Simulation summary

C<sub>8</sub>H<sub>6</sub>ClNO in No. 14; r2SCAN+rVV10; electric field gradient V<sub>zz</sub> at O: -13.5 ×10²¹ V/m²; O-site field-gradient asymmetry parameter: 0.41; magnitude of C<sub>Q</sub>(O): 8.36 MHz; highest NQR transition frequency for O: 2.43 MHz; electric field gradient V<sub>zz</sub> at N: -6.02 ×10²¹ V/m²; N-site field-gradient asymmetry parameter: 0.38
Ga<sub>4</sub>B<sub>6</sub>O<sub>15</sub> in No. 146; r2SCAN; ΔE(VB1–VB2): 0.28 eV
Ti2VMo in Fm-3m; r2SCAN; n(Ti 3d) per atom summed over filled states: 2.9; Ti 3d-band center vs. E<sub>F</sub> (occupied states): -1.46 eV; n(V 3d) per atom summed over filled states: 3.8; V 3d-band center vs. E<sub>F</sub> (occupied states): -1.53 eV; n(Mo 4d) per atom summed over filled states: 5.6; Mo 4d-band center vs. E<sub>F</sub> (occupied states): -1.61 eV
RbTl<sub>2</sub>InBr<sub>6</sub> in No. 148; r2SCAN+rVV10 shifted to the HSE06 gap; zero-frequency electronic refractive index: 1.92; high-frequency relative permittivity: 3.68; n(589 nm): 1.98; long-wavelength birefringence: 0.016; Δn at 589 nm: 0.018; Abbe number (ν<sub>d</sub>): 20
Sc<sub>4</sub>InSiN<sub>2</sub> in No. 187; r2SCAN; electric field gradient V<sub>zz</sub> at In: -28.3 ×10²¹ V/m²; In-site field-gradient asymmetry parameter: 0.00; magnitude of C<sub>Q</sub>(In): 529 MHz; highest NQR transition frequency for In: 88.1 MHz; electric field gradient V<sub>zz</sub> at Si: -9.30 ×10²¹ V/m²; Si-site field-gradient asymmetry parameter: 0.00
VCo<sub>15</sub>Ni<sub>4</sub> in No. 123; r2SCAN; V local moment: -1.32 μB
Al<sub>8</sub>SiO<sub>14</sub> in No. 26; r2SCAN + spin-orbit coupling; r2SCAN+SOC band gap: 4.04 eV
NaAg<sub>2</sub>Cd<sub>4</sub> in No. 139; r2SCAN; reflectivity (450 nm): 75 %; reflectivity (550 nm): 75 %; reflectivity (633 nm): 80 %; reflectivity (650 nm): 80 %
Bi<sub>3</sub>SbTe<sub>6</sub> in No. 11; r2SCAN+rVV10; bulk modulus B<sub>0</sub>: 26 GPa
W4Mn in I4/m; r2SCAN; average spin moment m<sub>s</sub> per Mn site including the moments it induces: 2.34 μB
ThAu<sub>2</sub>Al<sub>2</sub> in No. 129; r2SCAN; interband imaginary permittivity ε″ at 3 eV: 9.3; interband imaginary permittivity ε″ at 5 eV: 11
RuRh<sub>5</sub>Al<sub>6</sub> in No. 71; r2SCAN; shear modulus of elasticity: 128 GPa; Young's modulus E: 321 GPa; Poisson's ratio (μ): 0.25; ρ: 8.17 g cm⁻³; inverse volume compressibility: 217 GPa; universal anisotropy index A^U: 0.00
CaPdNpO<sub>6</sub> in No. 163; r2SCAN; Np local moment: 1.04 μB; O local moment: -0.04 μB
AgClF2 in P-1; r2SCAN+rVV10; ΔE<sub>f</sub>: -1.0 eV atom⁻¹
CuAu-ordered Ga<sub>2</sub>AsP in No. 115; r2SCAN; electron band mass: 0.33 mₑ
VRu<sub>3</sub>P<sub>2</sub> in No. 26; r2SCAN; elastic constant C<sub>11</sub>: 390 GPa; elastic constant C<sub>12</sub>: 173 GPa; elastic constant C<sub>13</sub>: 151 GPa; elastic constant C<sub>22</sub>: 477 GPa; elastic constant C<sub>23</sub>: 184 GPa; elastic constant C<sub>33</sub>: 330 GPa
SrPdRuO<sub>6</sub> in No. 149; r2SCAN; cell volume per atom: 14 A^3/atom
La<sub>3</sub>Ag<sub>4</sub>In<sub>4</sub> in No. 71; r2SCAN; ρ × λ (worst axis): 33.4 ×10⁻¹⁶ Ω m²; spin polarisation of the current: 5 %
Mg<sub>3</sub>ZrRh<sub>4</sub> in No. 166; r2SCAN; reflectivity (450 nm): 51 %; reflectivity (550 nm): 52 %; reflectivity (633 nm): 55 %; reflectivity (650 nm): 57 %
NaCuAlF6 in C2/c; r2SCAN+U; average QTAIM atomic volume of Na: 8.3 Å3; average QTAIM atomic volume of Cu: 9.0 Å3; average QTAIM atomic volume of Al: 3.0 Å3; average QTAIM atomic volume of F: 14.5 Å3
SrLa<sub>3</sub>Rh<sub>4</sub>O<sub>12</sub> in No. 6; r2SCAN (remark: metallic, and in good metals electrons carry most of the heat); bulk-to-shear modulus ratio: 3.19; longitudinal wave velocity: 6.00 km/s; shear wave velocity: 2.82 km/s; average elastic wave velocity v<sub>m</sub>: 3.17 km/s; Debye temperature: 408 K; minimum lattice thermal conductivity: 1.2 W m⁻¹ K⁻¹
CdH<sub>3</sub>SI<sub>3</sub> in No. 6; r2SCAN shifted to the HSE06 gap + spin-orbit coupling; zero-frequency electronic refractive index: 2.01; high-frequency relative permittivity: 4.02; n(589 nm): 2.10; long-wavelength birefringence: 0.129; Δn at 589 nm: 0.155; Abbe number (ν<sub>d</sub>): 13
Ba<sub>6</sub>Y<sub>3</sub>Cu<sub>6</sub>Co<sub>3</sub>O<sub>22</sub> in No. 10; r2SCAN+U; cell volume per atom: 13 A^3/atom
Ca<sub>2</sub>PdAl<sub>7</sub> in No. 115; r2SCAN; average QTAIM atomic volume of Ca: 14.6 Å3; average QTAIM atomic volume of Pd: 28.8 Å3; average QTAIM atomic volume of Al: 20.5 Å3
CaLa2Ru in C2/m, 99Ru Mössbauer spectrum; r2SCAN; isomeric shift of ruthenium referred to Ru metal: 0.13 mm/s; Ru quadrupole coupling constant: -1.13 mm/s; electric field gradient V<sub>zz</sub> at Ru: -14.6 ×10²¹ V/m²; Ru-site field-gradient asymmetry parameter: 0.24
LiPdF<sub>3</sub> in No. 71; HSE06; calculated band-gap energy: 2.0 eV
CsPbVI<sub>6</sub> in No. 1; r2SCAN+U+rVV10; Curie–Weiss temperature: 3.5 K
triclinic CaSi<sub>2</sub>O<sub>5</sub>; GW (G0W0 from r2SCAN); calculated band-gap energy: 8.3 eV
Cu<sub>2</sub>RuO<sub>5</sub> in No. 99; r2SCAN+rVV10; largest magnetic moment from the spin density integrated over an atomic sphere: 0.55 μB; splitting between spin-up and spin-down bands averaged over the top 1 eV of filled states: 0.062 eV; average spin splitting in the lowest 1 eV of unoccupied states: 0.12 eV; energy change from the most favourable altermagnetic order to the most favourable competing order: -0.1 meV per magnetic atom
Na<sub>2</sub>UMo<sub>2</sub>O<sub>10</sub> in No. 19; r2SCAN shifted to the HSE06 gap; n (E ∥ a, λ = 589 nm): 1.90; b-axis refractive index at 589 nm: 1.88; refractive index n in the crystallographic c direction at λ = 589 nm: 1.90
NiCuZn<sub>2</sub> in No. 123; r2SCAN (remark: metallic, and in good metals electrons carry most of the heat); electronic thermal conductivity from the Wiedemann–Franz law at room temperature: 140 W m⁻¹ K⁻¹; bulk-to-shear modulus ratio: 3.33; longitudinal wave velocity: 4.89 km/s; shear wave velocity: 2.26 km/s; average elastic wave velocity v<sub>m</sub>: 2.55 km/s; Debye temperature: 331 K; minimum lattice thermal conductivity: 1.0 W m⁻¹ K⁻¹
Ca<sub>10</sub>Sn<sub>6</sub>F in No. 121; r2SCAN; ΔE<sub>f</sub>: -1.1 eV atom⁻¹